An O atom (bonded to 1 In and 2 Ga; 2.72 Å from the defect) at an O vacancy holding one H (charge +1; as H on metal; the missing O was bonded to 1 In and 2 Ga; nearest metals Ga at 1.9 Å, In at 2.0 Å, Ga at 2.9 Å, In at 3.1 Å and Zn at 3.3 Å) in amorphous 1:2:1 indium-gallium-zinc oxide was studied in LAK on r²SCAN geometries (remark: such values missed their lab check; a learned potential made the glass; includes a lasting rearrangement of the glass), where its ¹⁷O C_Q equals 4.54 MHz.